## Zr5C4 (10-11) surface [R-3m], d_slab = 11.5 Å
r²SCAN+SOC results
DOS within ~0.2 eV of E_F: 0.528 states/eV per atom

## ScHfZn2 [P4/mmm]
r²SCAN+SOC results
DOS within ~0.2 eV of E_F: 0.702 states/eV per atom
average v_F: 3.096 10⁵ m/s

## Mg2AuAg (110) surface [Fm-3m], d_slab = 4.6 Å
hybrid DFT (HSE06) results
remark: doubtful
DOS within ~0.2 eV of E_F: 0.461 states/eV per atom

## TiIrZn2 [F-43m], (110) surface, 12.9 Å film
hybrid DFT (HSE06) results
remark: doubtful: the cells may differ in a second way, such as a distortion that only some of them made, so their differences needn't come from the stated change
DOS within ~0.2 eV of E_F: 0.411 states/eV per atom

## Pt4Ni5, thin film exposing the (100) face, approximately 8 Å thick, {110} in cubic notation, with cobalt replacing the outermost nickel
HSEsol results
remark: doubtful: the cells may be in different spin or electronic states, so their differences needn't come from the stated change
DOS within ~0.2 eV of E_F: 0.284 states/eV per atom
spin polarization around the Fermi energy: -14.85 %
highest spin magnetic moment among all atomic sites: 2.328 μ_B

## La3Pd2Au3 (110) surface [Cmcm], d_slab = 7.7 Å
DFT (PBEsol) results
DOS within ~0.2 eV of E_F: 0.660 states/eV per atom

## Sb3Te2Se2 [C2/m]
optB86b-vdW results
DOS within ~0.2 eV of E_F: 0.396 states/eV per atom

## HfTa5W6 (001) surface [Immm], d_slab = 13.7 Å
DFT (LDA) results
DOS within ~0.2 eV of E_F: 0.932 states/eV per atom

## MgAg2Cu [Fm-3m]
hybrid DFT (HSE06) results
DOS within ~0.2 eV of E_F: 0.259 states/eV per atom
average v_F: 14.29 10⁵ m/s

## MgZrPd2, thin film exposing the (110) face, ~9 Å thick, outermost Mg replaced by Ga
DFT (LDA) results
remark: doubtful
DOS within ~0.2 eV of E_F: 0.629 states/eV per atom

## RhPt8Al2 (001) surface [C2/m], d_slab = 11.8 Å
hybrid DFT (HSE06) results
DOS within ~0.2 eV of E_F: 0.532 states/eV per atom

## Ca3Al2Si2 (010) surface [Immm], d_slab = 11.1 Å
HSE12 results
DOS within ~0.2 eV of E_F: 0.320 states/eV per atom

## TaAu2Cu, (110) film, about 8 Å thick, with Ag for the outermost Au
HISS+SOC results
DOS within ~0.2 eV of E_F: 0.522 states/eV per atom

## Ba2CaNbO6 [C2/m]
DFT (PBEsol) results
DOS within ~0.2 eV of E_F: 0.954 states/eV per atom

## Nb5Ru [P4/mmm]
r²SCAN+D3(BJ) results
DOS within ~0.2 eV of E_F: 0.713 states/eV per atom

## PtNiSb4 [P2/m], (110) surface, 9.5 Å film
hybrid DFT (HSE06) results
DOS within ~0.2 eV of E_F: 0.220 states/eV per atom